Simulation summary

Crystal, Symmetry, System, Functional, Remark, Surface energy [J/m²]
rhombohedral GaAl4N5, "R3m, No. 160", (01-12) surface, r2SCAN+rVV10, may be polar, 3.28
alpha-silver orthovanadate, -, (11-1) surface, DFT-r2SCAN, may be polar, 0.50
HfTi2VO6, R3, (2-1-13) surface, DFT-r2SCAN, -, 1.54
orthorhombic TiW2B4, "Pmma, No. 51", (110) surface, DFT-r2SCAN, -, 2.74
orthorhombic sodium orthotitanate (Na4TiO4), "Cmcm, No. 63", (221) surface, DFT-r2SCAN, -, 0.63
orthorhombic lanthanum yttrium oxide, "Pnma, No. 62", (100) surface, DFT-r2SCAN, -, 1.11
hexagonal HgXe35, "P-6m2, No. 187", (21-30) surface, r2SCAN+rVV10, -, 0.07
Mo3NiGe3Si, R3, "(3-1-21) surface, no spin", DFT-r2SCAN, -, 1.73
tetragonal V2Ru, "I4/mmm, No. 139", (112) surface, DFT-r2SCAN, -, 3.28
cubic Ac3S4, "I-43d, No. 220", (310) surface, DFT-r2SCAN, -, 0.72
Zn4PSe2I, I-42m, (101) surface, DFT-r2SCAN, may be polar, 0.50
tetragonal Ba3Zr2O6, "I4/mmm, No. 139", (001) surface, DFT-r2SCAN, -, 0.52
orthorhombic AcAl3, "Cmcm, No. 63", (131) surface, DFT-r2SCAN, -, 0.95
β-vanadium pentoxide, -, (10-2) surface, r2SCAN+U+rVV10, -, 0.47
trigonal Cs2Cu3O2Br, "P-3m1, No. 164", (01-12) surface, r2SCAN+rVV10, may be polar, 0.52
rock-salt lead telluride, -, (210) surface, DFT-r2SCAN, -, 0.29
rhombohedral In2Zr6C3S6, "R-3, No. 148", (0001) surface, DFT-r2SCAN, -, 0.08
rhombohedral tin telluride, -, (01-12) surface, r2SCAN+rVV10, -, 0.34
double perovskite Sr2ScNbO6, "P21/c, No. 14", (110) surface, DFT-r2SCAN, -, 1.26
orthorhombic Rh3In6Te, "Fmm2, No. 42", (010) surface, DFT-r2SCAN, -, 1.01
CaMgAl2Si2N6, Pc, (100) surface, DFT-r2SCAN, may be polar, 2.02
Li2CuAl, F-43m, (100) surface, DFT-r2SCAN, -, 1.04
orthorhombic LaInSeS2, "Pnma, No. 62", (111) surface, r2SCAN+rVV10, -, 0.74
YHf2ZrN5, Cmcm, (132) surface, DFT-r2SCAN, -, 1.80